Calculated properties

formula & symmetry & method & result & expt. \\
\hline
monoclinic Tl$_3$As$_2$Br$_9$ & Cm & r2SCAN+rVV10 & mean Bader basin volume (Tl) 33.0 Å³; mean Bader basin volume (As) 15.4 Å³; mean Bader basin volume (Br) 33.9 Å³ & - \\
tetragonal Ga$_2$NiTi$_2$ & P4/mbm & r2SCAN & mean Bader basin volume (Ti) 11.4 Å³; mean Bader basin volume (Ni) 16.7 Å³; mean Bader basin volume (Ga) 17.4 Å³ & - \\
orthorhombic NaW$_2$O$_9$As & P2$_1$2$_1$2$_1$ & r2SCAN & gap slope with pressure 8.3 meV/GPa; calculated gap slope with log volume -0.40 eV; calculated least direct gap slope with log volume -0.40 eV; hydrostatic bulk modulus 48.5 GPa & - \\
orthorhombic Ga$_8$Rh$_3$Yb$_3$ & Immm & r2SCAN & formation energy -0.7 eV per atom & - \\
orthorhombic CsBF$_4$ & Pnma & r2SCAN shifted to the HSE06 gap & refractive index at long wavelengths 1.39; electronic permittivity 1.92; refractive index at 589 nm 1.39; birefringence at long wavelengths 0.002; birefringence at 589 nm 0.002; Abbe number 120 & refractive index = 1.36 (at 589 nm) \\
monoclinic VLiK$_2$Br$_6$ & C2/m & HSE06 & sizes of the largest moments within atomic spheres (V) 1.83 μB & - \\
tetragonal MnRb$_4$S$_4$ & P4$_2$/nmc & r2SCAN+rVV10 & states at the Fermi level 0.13 per eV per atom & - \\
MgNi3P2 & C2/m & r2SCAN & reflectance (450 nm) 46 %; reflectance (550 nm) 49 %; reflectance (633 nm) 52 %; reflectance (650 nm) 53 % & - \\